Calculated properties

Formula, Space group, Method, Result
Rb2SnTe4, P21/c, r2SCAN+rVV10, calculated least direct gap 1.51 eV
TlCuO, I4/mmm, r2SCAN+U, calculated least direct gap 0.68 eV; calculated band gap with spin-orbit coupling 0.60 eV